Simulation summary

compound & space group & system & functional & remark & result \\
\hline
Cu2ZnSiS2Te2 & C2 & -0.75% biaxial strain in the (001) plane & hybrid DFT (HSE06) & - & atomic volume 22.1 A^3/atom \\
Cd3Zn3SeTe5 & P3m1, No. 156 & under 0.5 GPa pressure & r²SCAN0 & - & atomic volume 30.3 A^3/atom \\
ordered In0.5Al0.5Bi & Pmmn, No. 59 & - & MACE-MPA-0 (machine-learned potential) & - & atomic volume 28.6 A^3/atom \\
ordered Cs0.2K0.4Rb0.4F & C2/m, No. 12 & -1% [001] uniaxial strain & HSE06+BSE & - & binding energy E_b of the lowest-energy direct exciton 1.299 eV; energy of the lowest optically active exciton 6.478 eV; BSE refractive index at 589 nm 1.498 \\
GaAlB2Sb4 & Pmm2 & +3% biaxial strain in the (001) plane, other dimensions held & optPBE-vdW & - & elastic strain energy 17.95 meV per atom; ⟨σ_∥⟩ (tension positive) 3.679 GPa \\
TaAs & I4_1md, No. 109 & - & DFT-PBEsol & - & atomic volume 17.1 A^3/atom \\
GaAl2As3 & I-4m2 & - & hybrid DFT (HSE06) & - & calculated lowest direct bandgap 2.124 eV \\
BeCdGe2Sb4 & I-4, No. 82 & - & SevenNet-0 (machine-learned potential) & - & polycrystalline shear modulus in the Voigt-Reuss-Hill approximation 6.93 GPa; E_VRH 19.71 GPa; elastic stiffness coefficient c11 50.35 GPa; elastic stiffness coefficient c12 40.96 GPa; elastic stiffness coefficient c13 37.80 GPa; elastic stiffness coefficient c33 47.76 GPa \\
La2AgIn3 & P3m1 & at 1.5 GPa & HISS & - & N(E) within ~0.2 eV of E_F 0.127 states/eV per atom \\
Zr3ScFe2Pd2 & I4mm, No. 107 & - & DFT-PBEsol & - & atomic volume 16.6 A^3/atom \\
HgMg3TeSe3 & R3m & - & DFT (LDA) & - & hole eff. mass (directional harmonic avg.) 0.290 m0 \\
ordered In0.25Ga0.75P0.5Sb0.5 & Amm2, No. 38 & with the lattice vectors of InGa3P2As2 & SevenNet-0 (machine-learned potential) & without LO-TO splitting & highest phonon wavenumber at q = 0 (without LO–TO splitting) 351 1/cm \\
MgSnGe2O6 & R3, No. 146 & - & r²SCAN+rVV10 & - & a-axis length 5.020 Å; c 18.61 Å; D_calc 4.715 g/cc; ⟨d_NN⟩ 1.930 Å \\
Zr2CN4 & P-3m1, No. 164 & - & PET-MAD-S 1.6 (machine-learned potential) & without LO-TO splitting & highest phonon wavenumber at q = 0 (without LO–TO splitting) 2076 1/cm \\
Cd2HgS3 & P-4m2 & - & DFT (r2SCAN) & - & D_calc 5.639 g/cc; ⟨d_NN⟩ 2.548 Å; a-axis length 4.173 Å; c 17.64 Å; average S-site bond length (4 nearest neighbors) 2.552 Å \\
HfZrVN2 & R3m, No. 160 & - & DFT-PBEsol & - & bulk resistivity at room temperature 30.2 μΩ cm \\
zinc-blende MgSe & F-43m, No. 216 & biaxially strained by +2% in the (110) plane & DFT (LDA) & - & elastic strain energy 4.724 meV per atom; ⟨σ_∥⟩ (tension positive) 1.610 GPa \\
Sc4SnO8 & C2/m, No. 12 & - & hybrid DFT (HSE06) & - & calculated bandgap 5.50 eV \\
Pb4PBiO & I4mm, No. 107 & - & LAK & doubtful: it includes the strain energy of another functional's geometry & ΔH_f -0.23 eV per atom \\
Cs3TeO3F3 & R3, No. 146 & - & HSE12s+SOC & - & calculated lowest direct bandgap 5.161 eV \\
ordered Cs0.5Rb0.5NaCdO2 & Cm, No. 8 & - & r²SCAN+D3(BJ) & doubtful & hole eff. mass (directional harmonic avg.) 2.594 m0 \\
TaNiCu2 & P4mm, No. 99 & - & hybrid DFT (HSE06) & - & atomic volume 13.1 A^3/atom \\
InGa3As2Sb2 & Amm2 & - & PET-MAD-S 1.6 (machine-learned potential) & without LO-TO splitting & highest phonon wavenumber at q = 0 (without LO–TO splitting) 233 1/cm \\
RbTlCuAuI4 & C2, No. 5 & -1% [100] uniaxial strain & PBEsol+D3(BJ) & - & calculated lowest direct bandgap 2.539 eV \\